Formula	Symmetry	System	Method	Remark	Result
Si(100)-(2×1):H with one H bonded to each Si of every dimer	-	band of the antisymmetric Mo-Cl stretch of Cl bonded to Mo (mixed with the motion of the slab's own bonds; 2 modes per cell) at the reacting site after the step Si-H* + MoOCl4 → Si-MoOCl3* + HCl, 1.2 nm² cell	rev-vdW-DF2	not checked against measurements; the product may have lower forms; less sure, as it couples to atoms that were held	absolute IR intensity A per cell (E-field perpendicular to the surface) 3.4 km/mol
monoclinic zirconia	P21/c, no. 14	Nb substituting for Zr complexed with Sc substituting for Zr (Nb_Zr–Sc_Zr), charge -1, spin 1/2, about C1 symmetry, nucleus: O with 1 Nb at 2.04 Å and 2 Zr at 2.05 to 2.18 Å, 2.04 Å from the atom with the most spin	r²SCAN on HSE06 geometries	-	C_Q(¹⁷O) -1.23 MHz; atomic spin population (Voronoi partitioning) 0.025 electrons
F-terminated Ge(100)-(2×1), one F per dimer atom	-	etch step (*Ge)GeF3 + Br(g) → *Ge• + GeBrF3(g) (Br• breaking the last Ge-Ge back bond; once the site has reacted with 2 F2), 1.28 nm² cell	HSE06-D3(BJ)//r²SCAN+rVV10	this method missed its lab check on barriers; a barrierless path may exist; any barrier to the etchant's arrival is left out; its electronic state is in doubt; semilocal DFT tends to lower or remove radicals' barriers; the saddle covers only a later part of the step	activation barrier relative to the initial state -0.07 eV
Ga substituting for Hf near the a-HfO2/a-InGaZnO4 interface	-	0.6 Å into the amorphous HfO2 from interface 2, at a site bonded to 8 O	HSE06	one site in one model; shallow levels aren't counted	q(E_F = E_VBM), a-InGaZnO4 1 e; stable charge state at the CBM of amorphous InGaZnO4 -1 e
clean Pd(111) single-crystal surface	-	ordered monolayer of the amine C18H39N (R-NH2 → RNH2*, R = octadecyl)	optB88-vdW on rev-vdW-DF2 geometries	not checked against measurements; r2SCAN+rVV10's magnetism here may be an artefact; a small difference, which magnifies errors	incremental reaction energy per added molecule (3.81 → 4.36 nm⁻², negative if exothermic) -2.2 eV; incremental reaction energy per added molecule (4.36 → 5.09 nm⁻², negative if exothermic) -1.6 eV
iridium	Fm-3m, no. 225	interstitial H paired with Mn substituting for Ir, 108-site supercell, 4.30 Å apart, sharing 1 host neighbour, H beside 6 Ir	r2SCAN	-	local magnetic moment on Mn 3.54 μ_B; local magnetic moment on H 0.00 μ_B
initially bare ZrN(100), after adsorbing 9.5 F per nm²	-	removal of one surface atom as NF3(g), 0.84 nm² cell	r²SCAN+rVV10	not checked against measurements; a rebuilt layer, which a real surface needn't reach; an upper bound; its electronic state is in doubt	ΔE_removal at the most favorable site found, with any ligands drawn from the surface 16.54 eV
amorphous ternary oxide containing gallium and zinc in a mole ratio of 1 to 1	-	O atom (neighbours Ga at 1.93 Å (which has 4 O), Zn at 2.00 Å (4 O), Zn at 2.04 Å (4 O), Ga at 2.14 Å (4 O); 2.56 Å from the defect) at an O vacancy holding one H (charge +1; as H on metal; the missing O was bonded to 3 Ga; nearest metals Ga at 1.9 Å, Ga at 2.4 Å, Ga at 2.8 Å, Zn at 2.9 Å and Zn at 3.4 Å)	HSE06 on r²SCAN geometries	such values missed their lab check; a learned potential made the glass	¹⁷O quadrupolar coupling constant C_Q 1.94 MHz; asymmetry η_Q of the quadrupole coupling tensor 0.31
aqueous [Zr(C3H7NO2)(OH)4(H2O)]	-	distorted octahedral, singlet, ligand bound by 1 carboxyl O, protonated at amine N; ligand, in any protonation state: β-alaninate	B3LYP-D4/C-PCM with no outer waters	-	O–H bond length for the most positively charged H 0.971 angstrom; vibrational zero-point energy 484.5 kJ/mol; coordination number of the Zr center 6
gaseous VO(OMe)	-	name: methoxooxovanadium	G0W0@ωB97X-D3(BJ)//ωB97X-D3(BJ)	not checked against measurements	electron binding energy of occupied level 1, numbered downward from the highest with degenerate levels taken together 8.5 eV; electron binding energy of occupied level 2, numbered downward from the highest with degenerate levels taken together 10.5 eV; electron binding energy of occupied level 3, numbered downward from the highest with degenerate levels taken together 11.3 eV; electron binding energy of occupied level 4, numbered downward from the highest with degenerate levels taken together 11.7 eV; electron binding energy of occupied level 5, numbered downward from the highest with degenerate levels taken together 15.4 eV; electron binding energy of occupied level 6, numbered downward from the highest with degenerate levels taken together 15.5 eV
bare Cu(111)	-	surface Cu atom (bonded to H and 9 Cu, and to N of the adsorbate; 0.2 Å above the adsorbate-free surface's top heavy atom) beside the adsorbed product of the step N2H4 → NHNH2* + H* (N2H4 dissociates at a bond to H), coverage 1.14 per nm²	PBEsol ΔSCF on r²SCAN+rVV10 geometries	the product may have lower forms	binding energy of the Cu 2p3/2 photoemission line (zero at the Fermi level, calibrated using one measured line) 932.62 eV; ΔE_B(Cu 2p3/2) relative to the substrate line -0.19 eV
AlCl3* dissociation to AlCl2* + Cl* on the Al/Ni termination of NiAl(110), EtCp-precovered at 3.0 nm⁻²	-	1.64 nm² cell	optB88-vdW//rev-vdW-DF2	the same calculation in rev-vdW-DF2 missed its lab check on clean surfaces' barriers	transition-state energy relative to the adsorbed reactant 0.52 eV
AlH(CH3)2Cl* + Cu* → AlH(CH3)Cl* + Cu(CH3)* step on Al/Cu-terminated θ-phase CuAl2(101)	-	-	harmonic transition-state theory on rev-vdW-DF2	this method missed its lab check on barriers; the saddle is only one stage's, and another may be higher; the barrier may be far too high, as the path may not begin at the reactant's lowest pose; DFT didn't follow the whole path	lg(k_rev/s⁻¹) at 300 °C, site-normalised, unit coverages 6.9
[La(C3H3O4)(H2O)8]2+ = [La(C3H2O4)(H2O)8]+ + H+ (aqueous)	-	ligand, in any protonation state: malonate	r²SCAN-D4/SMD//B3LYP-D4 with 12 explicit outer waters	the same calculation in ωB97M-V/SMD missed its lab check; the method's mean absolute error on like measurements is 2.6 log units	acid dissociation constant (pKa) at 25 °C -2.7
amorphous ternary oxide containing gallium and zinc in a mole ratio of 1 to 2	-	O atom (bonded to 3 Ga; 3.33 Å from the defect) at an O vacancy holding one H (charge +1; as H on metal; the missing O was bonded to 1 Ga and 3 Zn; nearest metals Zn at 1.8 Å, Zn at 1.9 Å, Zn at 2.8 Å, Ga at 3.0 Å and Zn at 3.2 Å)	HSE06 on r²SCAN geometries	such values missed their lab check; a learned potential made the glass; includes a lasting rearrangement of the glass	¹⁷O quadrupolar coupling constant C_Q 6.25 MHz
a-InGaZnO4 obtained at a quenching rate of 270 K ps⁻¹	-	O atom (neighbours Zn at 2.01 Å (which has 4 O), Zn at 2.06 Å (4 O), In at 2.21 Å (5 O), In at 2.22 Å (5 O)), defect-free, quenched sample 8, 1 eV broadening, energy scale calibrated to ZnO's measured peak	LAK with a full core hole on r²SCAN geometries	not checked against measurements; a learned potential made the glass	O K-edge XAS peak cross-section (1st of 3 peaks) 1.36 Mb; O K-edge absorption cross section at the 2nd of 3 peaks 0.56 Mb; O K-edge NEXAFS cross section at the 3rd of 3 maxima 0.47 Mb
(0001)-oriented β-Si3N4 with 6.0 NH2 and 6.0 NH surface species per nm²	-	band of the N-H stretch of hydrogen-bonded NH bonded to two Si (the higher in wavenumber of 2 such; one mode per cell) at the reacting site after the step N-H* + SiHCl3 → N-SiHCl2* + HCl, 1.5 nm² cell	PBEsol	not checked against measurements; the product may have lower forms	absolute IR intensity A per cell (E-field perpendicular to the surface) 33 km/mol
amorphous 2:1:3 indium-gallium-zinc oxide	-	Ga atom (bonded to 4 O at 1.80 to 1.88 Å), defect-free, quenched sample 7	HSE06 on r²SCAN geometries	such values missed their lab check; a learned potential made the glass	⁷¹Ga C_Q -14.1 MHz
reaction Rh(C2H4)2(Cp)* → Rh(C2H4)2* + (Cp)* on Rh(111) precovered with 10.2 O per nm²	-	1.57 nm² cell	r²SCAN+rVV10//rev-vdW-DF2	the same calculation in rev-vdW-DF2 missed its lab check on clean surfaces' barriers; includes a transfer of charge that depends on the cell, and is probably overstated; the barrier may be too high, as the path starts above the reactants' lowest state; DFT didn't follow the whole path; the slab's lower magnetic state isn't used	transition-state energy relative to the adsorbed reactant 1.38 eV
the reaction Mo(C6H6)2* → Mo(cyclo[CCHCHCHCHCH])(C6H6)* + H* on Si-terminated tetragonal MoSi2(112) precovered with 19.4 Mo per nm²	-	1.65 nm² cell	harmonic transition-state theory on RPBE//rev-vdW-DF2	the barrier may be far too high, as the path may not begin at the reactant's lowest pose; the surface itself rearranges; may be too fast, as any rise to the separated fragments isn't counted	log10 of the probability of reaction per surface impingement from the gas at 300 °C 0.0
reaction Ru(dmpd)2(g) + 1/2 CH3OH(g) → Ru(s) + 2 Hdmpd(g) + 1/2 CO(g)	-	Hdmpd: 2,4-dimethyl-1,3-pentadiene, dmpd: 2,4-dimethylpentadienyl	ωB97M(2) with measured sublimation enthalpies	the same calculation in ωB97M-V missed its lab check	reaction enthalpy at 298 K -0.11 eV
ordered Mg0.5Zn0.5Se	P-4m2, no. 115	Au substituting for Mg (Au_Mg), an ordered alloy	r²SCAN+rVV10 with HSE06 band edges	a further charge may be stable; this method missed its lab check	most positive thermodynamically stable charge state 0.00 e; lower limit of the stable charge states -1 e
nickel	Fm-3m, no. 225	free-standing (100) slab, 1.21 nm thick,, 7 atomic layers, 300 K, current along [011]	RPBE on rescaled PBEsol geometries	not checked against measurements	ballistic conductance per unit width G/W 24.4 G₀/nm; Sharvin conductance per unit area 1.52 ×10¹⁵ S/m²; ratio of ballistic conductance per cross-sectional area to that of the bulk 0.874; electrical conductivity normalized to the bulk value for the same constant relaxation time 0.853; percentage of ballistic conductance carried by majority-spin electrons 34 %
OH-terminated α-cristobalite SiO2(101) with 4.9 single Si-OH groups per nm²	-	those unreacted O-H bonds that were held in place (2 per cell) around the step Ta-O-H* + HfCl4 → Ta-O-HfCl3* + HCl (earlier: TaCl5 binds at O-H and loses Cl as HCl, then H2O replaces the grafted group's Cl with OH, releasing HCl (four times)), 1.6 nm² cell	finite-field PBEsol	not checked against measurements; each bond is taken as a local mode	total IR intensity of their stretching modes before the reaction step (electric field normal to the surface) 4 km/mol
clean bixbyite In2O3(111) surface	-	surface O atom (bonded to 3 In, and to C of the adsorbate; 0.1 Å above the adsorbate-free surface's top heavy atom) beside intact adsorbed acetylacetone (enol), coverage 0.56 per nm²	PBEsol ΔSCF on r²SCAN+rVV10 geometries	at best metastable, as a reacted form is lower	O 1s core ionization energy (relative to the vacuum level of the surface with no adsorbate, calibrated using one experimental peak) 536.20 eV; ΔE_B(O 1s) relative to the substrate line 1.09 eV
amorphous In-Ga oxide (In:Ga = 1:2)	-	O atom (bonded to 2 In and 1 Ga; 2.56 Å from the defect) at interstitial H (charge +1; as a hydroxyl; nearest metals Ga at 2.4 Å, In at 2.6 Å, In at 2.7 Å, In at 3.0 Å and Ga at 3.1 Å)	HSE06 on r²SCAN geometries	such values missed their lab check; a learned potential made the glass	¹⁷O quadrupolar coupling constant C_Q 5.89 MHz
zinc-blende InAs	F-43m	Pb on In's site, charge +1, no free-carrier scattering, 1e20 defects/cm³	r²SCAN + T-matrix and Boltzmann transport	this method missed its lab check on dopants that give free carriers; the host's gap nearly or wholly closes in this functional	⟨τ_ph-def⁻¹⟩ at 0.5 THz (mass difference only) 0.047 ns⁻¹; ⟨τ_ph-def⁻¹⟩ at 1 THz (mass difference only) 2.4 ns⁻¹; ⟨τ_ph-def⁻¹⟩ at 1.5 THz (mass difference only) 25 ns⁻¹; ⟨τ_ph-def⁻¹⟩ at 2 THz (mass difference only) 11 ns⁻¹
amorphous ZnSnO3 network	-	reaction Zn-O + HF → Zn-F + H-O of one molecule with one Zn-O bond, at one 2.07 Å bond picked for a low transition state, with the attacked Zn bonded to 4 O, and the leaving O to 3 Zn and 1 Sn at angles of 97°, 111° and 125° to the bond	r²SCAN+rVV10	this method missed its lab check on reaction energies; a learned potential made the glass; other bonds change too; the search is unsure in glasses with a metal; the molecule falls apart with no barrier; includes a lasting rearrangement of the glass	ΔG_rxn (25 °C, each gas at 1 bar) -0.20 eV; ΔG_rxn (400 °C, each gas at 1 bar) 0.36 eV; ΔG_rxn (900 °C, each gas at 1 bar) 1.10 eV
amorphous In-Ga-Zn oxide (In:Ga:Zn = 4:1:1)	-	O atom (neighbours In at 2.13 Å (which has 5 O), In at 2.16 Å (5 O), In at 2.29 Å (6 O), In at 2.49 Å (6 O); 3.67 Å from the defect) at an O vacancy holding one H (charge +1; as H on metal; the missing O was bonded to 3 In; nearest metals In at 2.1 Å, In at 2.2 Å, In at 2.9 Å, In at 3.7 Å and In at 3.7 Å)	r2SCAN	not checked against measurements; a learned potential made the glass; without the cell's charged background, about 0.2 eV higher per unit of positive charge; with the core hole its sign may differ	initial-state O 1s core-level binding energy shift relative to the O average in the defect-free film 0.31 eV; change in the atom's initial-state O 1s binding energy on introducing the defect 0.56 eV
gaseous CCl2I2	-	name: dichlorodiiodomethane	G0W0@ωB97X-D3(BJ)//ωB97X-D3(BJ)	not checked against measurements	electron binding energy of occupied level 11, numbered downward from the highest with degenerate levels taken together 22.0 eV; electron binding energy of occupied level 12, numbered downward from the highest with degenerate levels taken together 23.1 eV; electron binding energy of occupied level 13, numbered downward from the highest with degenerate levels taken together 25.9 eV; electron binding energy of occupied level 14, numbered downward from the highest with degenerate levels taken together 28.3 eV
tetragonal (P42/nmc) ZrO2 with Ga on 9.38% of the cation sites and V on 9.38% of the cation sites	-	stress-free, one quasi-random Zr26Ga3V3O64 cell	LDA	not checked against measurements; the tetragonal cell is distorted, and is tetragonal only on average	mean optical dielectric constant 5.71
interstitial Cl atom in the vicinity of the a-HfO2/a-In3GaZn2O8 interface	-	0.3 Å into the amorphous In3GaZn2O8 from interface 2, bonded to 1 O + 1 Zn at charge +1, bonded to 2 Hf + 1 Zn at charge -1, Fermi level at the VBM of amorphous In3GaZn2O8, against Cl2 molecules	r2SCAN	one site in one model; includes a wider rearrangement of the stack; not converged with the cell's size; not checked against measurements	formation energy of the defect with charge q = +1 1.48 eV; formation energy of the defect with charge q = 0 2.46 eV